{"compound": "Sn₄SiGe₃O₁₆", "space_group": "Imm2", "method": "GGA-PBE", "heat of formation [eV per atom]": -1.65}
{"compound": "Zn₃SeTe₂", "space_group": "P3m1", "method": "PBEsol+D3", "softest optical mode frequency at q = 0 (negative if unstable) [1/cm]": 29.01}
{"compound": "Cd₂SeS", "space_group": "P4̄m2", "system": "neutral point defect Vac_{Cd} (next to 4 Se), supercell size: 24 atoms, reference: pure elements", "method": "MS2", "remark": "doubtful: it includes the strain energy of another functional's geometry", "energy of formation [eV]": 3.39}
{"compound": "Mo4S5Se3", "space_group": "P3m1", "system": "neutral S vacancy (site 5 of 5), 36-atom cell", "method": "HSEsol", "computed maximum gap around the Fermi energy [eV]": 0.414, "computed energy gap between occupied and unoccupied states [eV]": 0.414}
{"compound": "wurtzite AlP", "space_group": "P63mc", "system": "(11-20) surface, 7.7 Å film", "method": "DFT-LDA", "computed band-gap energy [eV]": 1.82, "experimental value": "bulk AlP (cubic, F-43m): band gap = 2.42 eV"}
{"compound": "Ga₆Te₂SSe₃", "space_group": "P321", "method": "PET-OMAD-S+D3(BJ) (machine-learned potential)", "atomic volume [Å^3/atom]": 24.2}
{"compound": "InGaN₂", "space_group": "P3m1", "system": "(112̄0) face, 5.0 Å thick layer", "method": "revPBE+D3(BJ)", "remark": "doubtful: it includes the strain energy of another functional's geometry", "surface energy per unit area [J m-2]": 1.77}
{"compound": "EuTe", "space_group": "Fm-3m", "system": "(001) surface, 15.9 Å film", "method": "GGA-PBEsol", "remark": "doubtful", "DOS near E_F (about ±0.2 eV) [states/eV per atom]": 0.736, "spin polarization ratio near the Fermi energy [%]": 84.57}
{"compound": "GeSb₂SeTe₃", "space_group": "R3m", "system": "nanosheet, 2 monolayers", "method": "rev-vdW-DF2", "remark": "doubtful", "EA [eV]": 4.91}
{"compound": "BiGaO₃", "space_group": "R32", "method": "SevenNet-0 (machine-learned potential)", "bulk modulus [GPa]": 150}
{"compound": "In₄GaBP₃As₃", "space_group": "Cm", "method": "GGA-PBEsol", "remark": "doubtful: the gap is so narrow that the bands may be inverted", "effective mass of electrons [m_e]": 0.04}
{"compound": "NiCoPd₆", "space_group": "P4/mmm", "method": "LDA (VWN)", "net magnetization [Bohr magnetons per atom]": 0.53}
{"compound": "ScInAl₂N₄", "space_group": "P3m1", "method": "GGA-PBEsol", "computed maximum gap around the Fermi energy [eV]": 1.652, "computed energy gap between occupied and unoccupied states [eV]": 1.652}
{"compound": "MgCd₂Zn₃S₃Se₃", "space_group": "P31m", "method": "GGA-PBE", "hole conductivity effective mass (directional harmonic mean) [m_e]": 0.366, "VRH shear modulus G [GPa]": 20.84, "E_VRH [GPa]": 55.25, "ω_max(Γ) of the simulation cell [1/cm]": 335.9, "ΔE_mix vs. P3m1 MgZnSSe and P3m1 CdZnSSe [meV atom⁻¹]": -1.065}
{"compound": "Fe₂GeSi", "space_group": "P2₁", "system": "(100) face, 13.7 Å thick layer", "method": "GGA-PBE", "surface energy per unit area [J m-2]": 1.56}
{"compound": "Be2ZnF6", "space_group": "C222", "method": "r2SCAN meta-GGA", "hole conductivity effective mass (directional harmonic mean) [m_e]": 3.817}
{"compound": "InGa₂Al₃P₂N₄", "space_group": "Cm", "method": "GGA-PBE", "atomic volume [Å^3/atom]": 15.0}
{"compound": "SnO₂", "space_group": "P6₃mc", "system": "nanosheet, 1-layer", "method": "GLLB-SC", "hole conductivity effective mass (directional harmonic mean) [m_e]": 4.075}
{"compound": "Sc₂AlN₃", "space_group": "P2/m", "system": "point defect C_{N} (site 2 of 4), dopant: C, 4.17%", "method": "DFT-LDA", "computed energy gap between occupied and unoccupied states [eV]": 0.000}
{"compound": "Cd₂P₃Cl", "space_group": "C2/c", "method": "GGA-PBE", "average distance from Cl to its 2 nearest neighbors [Å]": 2.725}
{"compound": "Mo₄S₃Se₅", "space_group": "P3m1", "system": "neutral point defect Sᵢ, supercell size: 36 atoms, reference: pure elements", "method": "DFT-LDA", "remark": "doubtful: it includes the strain energy of another functional's geometry", "energy of formation [eV]": 0.66}
{"compound": "CoTe", "space_group": "P6₃/mmc", "system": "point defect Fe_{Co}, dopant: Fe, 12.5%", "method": "DFT-LDA", "remark": "doubtful: the average over energy may be far from the value at the Fermi level itself, and can even change the other way", "DOS near E_F (about ±0.4 eV) [states/eV per atom]": 0.885}
{"compound": "Ag", "space_group": "R3̄m", "system": "(0001) face, 21.0 Å thick layer", "method": "revPBE", "remark": "doubtful: it includes the strain energy of another functional's geometry", "surface energy per unit area [J m-2]": 0.58, "experimental value": "Ag (Fm-3m): mean surface energy = 1.14 J/m²"}
{"compound": "Os", "space_group": "P63/mmc", "system": "Ag substituting for Os, under +1.5% of biaxial strain in the (0001) plane, 2.78% Ag", "method": "r2SCAN meta-GGA", "DOS near E_F (about ±0.4 eV) [states/eV per atom]": 0.566}
{"compound": "Cr4O4Br3Cl", "system": "sheet", "method": "r2SCAN meta-GGA", "net magnetization [Bohr magnetons per atom]": 1.00}
{"compound": "Co₂NiSi₆", "space_group": "P3̄m1", "method": "GGA-PBEsol", "DOS near E_F (about ±0.4 eV) [states/eV per atom]": 0.231}
{"compound": "beta-Li3PO4", "space_group": "Pmn21", "system": "Mg substituting for Li (site 1 of 2), 1 in 12", "method": "r2SCAN meta-GGA", "net magnetic moment of the simulation cell (spin only) [Bohr magnetons]": 1, "maximum site-projected spin moment [Bohr magnetons]": 0.098}
{"compound": "Ni₃Fe", "space_group": "I4/mmm", "system": "point defect Au_{Ni} (site 1 of 2), 1-in-24 replacement", "method": "GGA-PBEsol", "substitution energy [eV]": 0.62}
{"compound": "WMoTe₄", "space_group": "Pmmn", "system": "nanosheet, 2 monolayers", "method": "DFT-LDA", "EA [eV]": 4.03}
{"compound": "Al₅P₃Sb₂", "space_group": "R3m", "system": "neutral point defect Al_{Sb} (site 2 of 2), supercell size: 40 atoms, reference: pure elements", "method": "GGA-PBE", "remark": "doubtful", "energy of formation [eV]": 1.48}
{"compound": "C", "space_group": "Fd-3m", "method": "PBE+D2", "computed minimum vertical band gap [eV]": 5.630, "experimental value": "smallest direct gap = 7.3 eV (diamond)"}
{"compound": "Ga4N3P", "space_group": "P3m1", "method": "r2SCAN meta-GGA", "lattice parameter a [Å]": 3.341, "cell length c [Å]": 11.06}